formula; symmetry; system; functional; remark; result
Mo₂NbPt; #131; -; PBEsol; -; "N(E) within ~0.2 eV of EF 1.161 states/eV per atom; GH 95.36 GPa; E_VRH 255.5 GPa; second-order elastic constant C11 502.2 GPa; second-order elastic constant C12 159.2 GPa; second-order elastic constant C13 151.1 GPa"
Ni₃SbSn₂; #191; -; LDA; -; N(E) within ~0.2 eV of EF 0.673 states/eV per atom
O₆PbRuSc₂; #146; -1% (0001) biaxial strain; PBEsol; -; "N(E) within ~0.2 eV of EF 0.483 states/eV per atom; spin polarization near the Fermi level -97.34 %; maximum local spin moment 1.151 μ_B; strain energy per atom 1.929 meV/atom; ⟨σ∥⟩ (tension positive) -2.412 GPa"
ordered LaSe₀.₇₅S₀.₂₅; #221; -; revTPSS; doubtful: the k-mesh, or the interpolation on it, may be too coarse; N(E) within ~0.2 eV of EF 0.513 states/eV per atom
Au₄In₃Sn; #229; -; revTPSS; -; N(E) within ~0.2 eV of EF 0.385 states/eV per atom
GeIr₂Ni₂Si; #99; -; LAK; -; N(E) within ~0.2 eV of EF 0.867 states/eV per atom
GaMgPd₂; #225; -; rVV10; -; "N(E) within ~0.2 eV of EF 0.415 states/eV per atom; mean Fermi velocity ⟨vF⟩ 8.377 10⁵ m/s"
Pd₂Ta; #71; -; r2SCAN; -; "N(E) within ~0.2 eV of EF 0.557 states/eV per atom; mean Fermi velocity ⟨vF⟩ 5.416 10⁵ m/s"
WMoRu; P4/nmm; -; r2SCAN; -; "N(E) within ~0.2 eV of EF 0.672 states/eV per atom; ħω_p (directional average) 4.364 eV; in-plane Drude plasma frequency 4.903 eV; bare c-axis plasma frequency ωp,c 3.011 eV; bulk resistivity × MFP, directional mean 11.36 10⁻¹⁶ Ω m²; ρ0λ within the basal plane 8.880 10⁻¹⁶ Ω m²"
MgHfPdIn; F-43m; -; rSCAN; -; N(E) within ~0.2 eV of EF 0.395 states/eV per atom
NTi₂; #58; in the Zr₂N lattice; r2SCAN; -; N(E) within ~0.2 eV of EF 0.632 states/eV per atom
Cu₂IrTi; #129; -; optPBE-vdW; -; N(E) within ~0.2 eV of EF 0.674 states/eV per atom
CGe₂Si; #115; P = 3 GPa; GFN1-xTB (tight binding); -; N(E) within ~0.2 eV of EF 0.095 states/eV per atom
Au₆Nb₂Ta; #166; P = 8 GPa; r2SCAN; -; N(E) within ~0.2 eV of EF 0.263 states/eV per atom
Pd₃Zn; #187; -; optB86b-vdW; -; "N(E) within ~0.2 eV of EF 0.957 states/eV per atom; mean Fermi velocity ⟨vF⟩ 3.511 10⁵ m/s"
3R-NbS₂; #160; -1% (0001) biaxial strain; LDA+SOC; -; "N(E) within ~0.2 eV of EF 0.900 states/eV per atom; mean Fermi velocity ⟨vF⟩ 2.354 10⁵ m/s"
CaCu₂Sn₂; #12; -1% uniaxial strain parallel to [001]; LDA; -; N(E) within ~0.2 eV of EF 0.370 states/eV per atom
Ag₂PdPt₅; #71; +1.6% uniaxial strain parallel to [001]; LDA; -; N(E) within ~0.2 eV of EF 0.981 states/eV per atom
B₃CV₆; #38; -; HSE12; -; N(E) within ~0.2 eV of EF 0.192 states/eV per atom
NTiW; #157; -; MN15-L; -; N(E) within ~0.2 eV of EF 0.365 states/eV per atom
AgCuSn₂; #123; -; HSE06; -; "N(E) within ~0.2 eV of EF 0.294 states/eV per atom; mean Fermi velocity ⟨vF⟩ 10.53 10⁵ m/s; second-order elastic constant C11 101.9 GPa; second-order elastic constant C12 51.34 GPa; second-order elastic constant C13 52.62 GPa; second-order elastic constant C33 98.11 GPa"
Mo₂Si₄TiV; #25; -; HSE06; -; N(E) within ~0.2 eV of EF 0.396 states/eV per atom
Ag₂CoCuN₂Sr₄; #139; -; optB88-vdW+SOC; -; "N(E) within ~0.2 eV of EF 0.489 states/eV per atom; maximum local spin moment 1.175 μ_B; maximum absolute local orbital moment 0.040 μ_B"
CdI2-type Te₂V; -; -3% (0001) biaxial strain; r2SCAN+rVV10; -; "N(E) within ~0.2 eV of EF 0.602 states/eV per atom; mean Fermi velocity ⟨vF⟩ 2.298 10⁵ m/s; spin polarization near the Fermi level 73.31 %; maximum local spin moment 1.565 μ_B"